PET-MAD-S 1.6 (machine-learned potential) predicts that a neutral Ge vacancy (site 6 of 6) in Ge6SSe4Te (space group P1) (24-atom cell, from the pure elements) (remark: doubtful: this method may have relaxed the cell to another structure than the given one) has an E_form of -0.18 eV.

PET-OMat-S (machine-learned potential) predicts that neutral H in an interstitial position (H_i) in ordered Cd0.2Zn0.8S (space group Cm, No. 8) (30-atom cell, from the pure elements) has an E_form of 1.54 eV.

vdW-DF2 gives a neutral Cu-on-Sn antisite (site 1 of 2) in Ag2Cu3NiSn2 (space group Pmm2) (32-atom cell, from the pure elements) (remark: doubtful: it includes the strain energy of another functional's geometry) an E_form of -0.98 eV.

r²SCAN gives the neutral Na vacancy (V_Na) in Cs1 F1 H2 Na2 (space group Immm, No. 71) (30-atom cell, from the pure elements) an E_form of 3.14 eV.

r²SCAN predicts that a neutral Nb-on-Ta antisite defect (Nb_Ta) in C1 N1 Nb1 Ta1 (space group P63mc, No. 186) (32-atom cell, from the pure elements) has an E_form of -0.01 eV.

r2SCAN+SOC gives the neutral Bi vacancy (V_Bi) in Ag9 Bi2 Y1 (space group P-1, No. 2) (36-atom cell, from the pure elements) (remark: doubtful: it includes the strain energy of another functional's geometry) an E_form of 0.90 eV.

HSE gives the neutral Co vacancy (V_Co) in Co1 Mo1 P1 (space group Pnma, No. 62) (24-atom cell, from the pure elements) (remark: doubtful: it includes the strain energy of another functional's geometry) an E_form of 1.22 eV.

GGA-PBEsol predicts that a neutral Sn vacancy (next to 3 Au and 1 Cu) in Au4CuInSn6 (space group P1) (24-atom cell, from the pure elements) (remark: doubtful) has an E_form of 0.47 eV.

PET-OMat-S (machine-learned potential) predicts that the neutral Ti vacancy (V_Ti) (site 1 of 2) in Ir1 O5 Ti2 (space group C2/m, No. 12) (48-atom cell, from the pure elements) has an E_form of 3.01 eV.

SevenNet-0 (machine-learned potential) gives the neutral Pt vacancy (V_Pt) in Cu1 Ga3 Pt2 (space group R-3c, No. 167) (24-atom cell, from the pure elements) an E_form of 2.05 eV.

r²SCAN predicts that a neutral Ti vacancy in TiNbCo5Al (space group P4/mmm) (32-atom cell, from the pure elements) has an E_form of 2.66 eV.

r²SCAN predicts that a neutral Cr vacancy (next to 4 Cr and 4 V) in VCr2Mn (space group F-43m) (32-atom cell, from the pure elements) (remark: doubtful) has an E_form of 2.63 eV.

r²SCAN gives a neutral Sb-on-Y antisite (next to 3 Sb and 3 Te) in Y8Sb3PTe4 (space group R-3m) (32-atom cell, from the pure elements) an E_form of 3.67 eV.

HSE gives the neutral S vacancy (V_S) (site 4 of 4) in Bi5 S7 (space group C2/m, No. 12) (36-atom cell, Bi-rich) (remark: doubtful: it includes the strain energy of another functional's geometry) an E_form of -0.31 eV.

r²SCAN predicts that a neutral Te vacancy in a sheet of GeTiTe3 (30-atom cell, from the pure elements) (remark: doubtful: the cells may be in different spin or electronic states, so their differences needn't come from the stated change) has an E_form of 0.79 eV.

HSE gives a neutral Ta-on-Hf antisite (site 2 of 3) in Hf5Ta2C7 (space group P-1) (28-atom cell, from the pure elements) (remark: doubtful: it includes the strain energy of another functional's geometry) an E_form of 0.69 eV.

r2SCAN+rVV10 gives the neutral Ti vacancy (Vac_Ti) in C3 Ta1 Ti1 V1 (space group P3m1, No. 156) (24-atom cell, from the pure elements) an E_form of 6.99 eV.

LDA predicts that a neutral Se-on-Mg antisite defect (Se_Mg) in Cd1 Mg1 Se3 Zn1 (space group Cm, No. 8) (36-atom cell, from the pure elements) (remark: doubtful: it includes the strain energy of another functional's geometry) has an E_form of 3.74 eV.

rMS-RPBEl gives a neutral Pd-on-Hg antisite defect (Pd_Hg) in Cl8 Hg2 Pd1 Rb2 (space group C2/m, No. 12) (26-atom cell, from the pure elements) (remark: doubtful: it includes the strain energy of another functional's geometry) an E_form of 0.80 eV.

PET-OMat-S (machine-learned potential) predicts that a neutral Ag self-interstitial (Ag_i) in Ag3 Al1 Ca2 Sn4 (space group P-4m2, No. 115) (30-atom cell, from the pure elements) has an E_form of 1.04 eV.

r²SCAN gives a neutral Ni-on-Cd antisite defect (Ni_Cd) in Cd1 Lu1 Ni4 (space group F-43m, No. 216) (24-atom cell, from the pure elements) an E_form of 0.91 eV.

GGA-PBEsol predicts that a neutral Zr vacancy (16-fold site) in Zr4ZnO2 (space group P21/m) (28-atom cell, from the pure elements) has an E_form of 2.31 eV.

MACE-MPA-0 (machine-learned potential) gives the neutral As vacancy (V_As) (4-fold site) in As3 Cs1 Zn4 (space group P4/mmm, No. 123) (32-atom cell, from the pure elements) an E_form of 1.48 eV.

r²SCAN gives the neutral Al vacancy (V_Al) (next to 5 Al, 8 Fe and 1 Ta) in Al3 Fe4 Ta1 (space group P4/mmm, No. 123) (32-atom cell, from the pure elements) (remark: doubtful: the cells may be in different spin or electronic states, so their differences needn't come from the stated change) an E_form of 2.32 eV.

GGA-PBEsol predicts that a neutral Na-on-Hf antisite defect (Na_Hf) in Bi1 Hf2 Na1 O6 (space group C2/m, No. 12) (30-atom cell, from the pure elements) has an E_form of 7.45 eV.

PET-OMat-S (machine-learned potential) predicts that neutral H in an interstitial position (H_i) in cristobalite-type germanium dioxide (space group P41212, No. 92) (24-atom cell, Ge-rich) has an E_form of 0.84 eV.

r²SCAN predicts that a neutral Pt-on-Fe antisite defect (Pt_Fe) in Fe1 Ni3 Pt4 (space group I4/mmm, No. 139) (32-atom cell, from the pure elements) has an E_form of 1.08 eV.

r2SCAN+D3(BJ) gives the neutral S vacancy (V_S) (6-fold site) in Bi2 S3 Sb2 (space group R-3m, No. 166) (28-atom cell, from the pure elements) an E_form of 2.45 eV.

r²SCAN predicts that the neutral O vacancy (Vac_O) (next to 6 Mg) in Mg3 O4 V1 (space group Pm-3m, No. 221) (32-atom cell, from the pure elements) has an E_form of 7.44 eV.

GGA-PBEsol predicts that a neutral Al vacancy (next to 12 Ag) in Ag8Al3 (space group C2/m) (33-atom cell, Al-rich) has an E_form of 1.19 eV.

r²SCAN gives the neutral N vacancy (V_N) (site 3 of 3) in C1 N1 Ti2 (space group P3m1, No. 156) (48-atom cell, from the pure elements) an E_form of 3.07 eV.

vdW-DF-cx predicts that a neutral Ir vacancy in CaIrNi (space group C2/m) (36-atom cell, from the pure elements) (remark: doubtful: it includes the strain energy of another functional's geometry) has an E_form of 2.29 eV.